DFT results

* monoclinic (P21/c) ZrO2 with La on 6.25% and Sc on 6.25% of cation sites and compensating vacancies on 3.12% of O sites, 0 GPa, Zr28La2Sc2O62 quasirandom supercell, single configuration: r2SCAN+rVV10 effective coordination number of La 7.0, mean bond length of La 2.412 Å, effective coordination number of Zr 6.5, mean bond length of Zr 2.139 Å, effective coordination number of Sc 5.7, mean bond length of Sc 2.114 Å
* polar orthorhombic (Pca21) ZrO2 with La on 6.25% of the cation sites and compensating vacancies on 1.56% of the O sites, clamped to the polar phase's (111) plane at 0% biaxial strain, in its own lowest orientation, one quasi-random Zr30La2O63 cell: r2SCAN+rVV10 effective coordination number of La 6.6, mean bond length of La 2.396 Å, effective coordination number of Zr 6.6, mean bond length of Zr 2.144 Å, effective coordination number of O 3.3, mean bond length of O 2.149 Å
* HfO2:La (monoclinic P21/c, La = 6.25% of cations, compensating V_O = 1.56% of O sites, adjacent cation planes ⊥ polar-phase b filled sequentially with La), Hf30La2O63 cell at its equilibrium lattice parameters: r2SCAN+rVV10 effective coordination number of La 6.3, mean bond length of La 2.374 Å, effective coordination number of Hf 6.6, mean bond length of Hf 2.125 Å, effective coordination number of O 3.3, mean bond length of O 2.132 Å
* non-polar orthorhombic (Pbcn) HfO2 with La on 12.5% of the cation sites and compensating vacancies on 3.12% of the O sites, with the dopants filling adjacent cation planes in turn, normal to the polar phase's b axis, Hf28La4O62 cell at its equilibrium lattice parameters: r2SCAN+rVV10 effective coordination number of La 6.7, mean bond length of La 2.418 Å, effective coordination number of Hf 5.7, mean bond length of Hf 2.087 Å, effective coordination number of O 2.8, mean bond length of O 2.104 Å
* centrosymmetric orthorhombic (Pbcn) Hf0.75Zr0.25O2 with La dopants on 6.25% of the metal sites and dopant-compensating vacancies on 1.56% of the O sites, 0 GPa, Hf23Zr7La2O63 quasirandom supercell, single configuration: r2SCAN+rVV10 effective coordination number of La 6.1, mean bond length of La 2.386 Å, effective coordination number of Hf 5.7, mean bond length of Hf 2.084 Å, effective coordination number of Zr 5.5, mean bond length of Zr 2.082 Å